Formula & System & Method & Remark & Electron affinity [eV] \\
\hline
HfS2 & sheet, on the lattice of PtS2 & DFT (r2SCAN) & - & 5.17 \\
Sn2SSe & freestanding sheet, +1.2% uniaxial strain along the shortest lattice vector & rev-vdW-DF2 & doubtful & 3.54 \\
Bi2S3 & sheet & hybrid DFT (HSE06) & - & 5.04 \\
LiBiCl4 & sheet & DFT (r2SCAN) & - & 4.39 \\
hafnium zirconium sulfide HfZrS4 & freestanding sheet & DFT (r2SCAN) & - & 5.22 \\
GeO & sheet & HSE06@PBE & - & 2.56 \\
tungsten molybdenum selenide WMoSe4 & freestanding sheet & optB86b-vdW & - & 3.94 \\
BiSbSeTe2 & freestanding sheet, +1.5% uniaxial strain along the shortest lattice vector & HSE06@PBE & - & 4.28 \\